Task: estimate the r²SCAN result for the manganese iron cobalt germanide Mn3Fe2Co6Ge [Imm2, no. 44].
Answer: mean interatomic distance between iron and its 8 nearest neighbouring atoms 2.453 angstrom